Computed values

α-quartz SiO2(0001) with 9.7 F per nm², etch step (*O)SiF3 + CH3F(g) → *OCH3 + SiF4(g) (CH3F breaking the last Si-O back bond; once the site has reacted with 1 HF), 1.44 nm² cell; HSE06-D3(BJ)//r²SCAN+rVV10 with a ωB97M-V cluster correction (remark: r2SCAN+rVV10 missed its lab check on barriers; a barrierless path may exist; a higher saddle may lie on the way; other bonds change too; the saddle covers only a later part of the step); forward barrier from the adsorbed state: 3.24 eV; barrier height relative to the separated reactants: 3.03 eV; effective barrier (largest energy rise from an earlier to a later state along the pathway, including desorption): 3.24 eV
C (Fd-3m), Sn on C's site next to a vacancy of C, in its lowest form at each charge; hybrid DFT (HSE06); relaxation volume in charge state -1 with the Fermi level at the valence band maximum: 10.7 Å³; relaxation volume ΔV_rel of the -1 charge state, Fermi energy at the conduction band edge: 9.9 Å³; (dE_f/dε_∥)_min over orientations, (001) biaxial strain, tension positive, q = -1, E_F = E_VBM: -582 meV/%; upper bound over defect orientations of the formation energy change per unit tensile biaxial strain in the (001) plane, charge -1, Fermi level at VBM: -540 meV/%; strain derivative of the defect formation energy for uniaxial stress along [110] (tensile strain positive), charge state -1, E_F at the VBM, minimum over defect orientations: -460 meV/%; strain coefficient of the formation energy (tension positive) for uniaxial loading along [110] with free lateral relaxation, most positive over orientations, charge -1, Fermi level at E_V: -116 meV/%
Zr (#194), C trapped at a vacancy, vacancies in equilibrium, under 1 bar each of CH4 and H2, if no compound forms; PBEsol on rescaled r²SCAN geometries (remark: not checked against measurements; a site further from the vacancy may bind it more; beyond the dilute limit, so only a formal value); log10 of the carbon solubility (atoms per host atom) at 800 °C: -0.5
amorphous In-Ga oxide (In:Ga = 1:5), O atom (bonded to 1 In and 2 Ga; 3.18 Å from the defect) at interstitial H (charge -1; as H on metal; nearest metals Ga at 1.6 Å, Ga at 2.3 Å, Ga at 2.4 Å, Ga at 2.8 Å and Ga at 3.0 Å); DFT (r2SCAN) (remark: such values missed their lab check; a learned potential made the glass; usually not the lowest form at this charge); electric quadrupole coupling constant C_Q of the O-17 nucleus: 4.61 MHz; asymmetry parameter of the nuclear quadrupole interaction: 0.06
α-Al2O3 (R-3c), C on Al's site next to Ga on Al's site, charge +2, spin 1/2, about C1 symmetry, nucleus: Al with 5 O at 1.80 to 1.94 Å, 1.88 Å from the atom with the most spin; r²SCAN on HSE06 geometries (remark: the isotropic part lacks core polarization); a_iso(²⁷Al): -18.3 MHz; ²⁷Al anisotropic hyperfine constant b (A∥ = a + 2b): 0.86 MHz
amorphous gallium-zinc oxide (1:5 Ga:Zn), O atom (bonded to 4 Zn; 2.58 Å from the defect) at interstitial H (charge -1; as H on metal; nearest metals Zn at 1.8 Å, Zn at 1.8 Å, Zn at 2.6 Å, Zn at 2.8 Å and Zn at 2.8 Å); DFT (r2SCAN) (remark: such values missed their lab check; a learned potential made the glass; usually not the lowest form at this charge); electric quadrupole coupling constant C_Q of the O-17 nucleus: -2.14 MHz; asymmetry parameter of the nuclear quadrupole interaction: 0.43
pristine copper (111) substrate, surface Cu atom (bonded to H and 9 Cu; level with the adsorbate-free surface's top heavy atom; one of 3 alike) beside the adsorbed product of the step SiHMe3 → SiMe3* + H*, coverage 1.14 per nm²; r²SCAN+rVV10 (remark: the product may have lower forms); d(Cu–H): 1.73 angstrom; length of the shortest copper–copper bond: 2.50 angstrom; max. Cu-Cu bond distance: 2.54 angstrom
β-Mo2N, clean (001) surface, ordered monolayer of the thiol C4H10S (R-SH → RS* + ½ H2, R = butyl), 3.69 molecules per nm², 2 per cell; r²SCAN+rVV10 on rev-vdW-DF2 geometries (remark: not checked against measurements; r2SCAN+rVV10's magnetism here may be an artefact); substrate work function before coating: 3.80 eV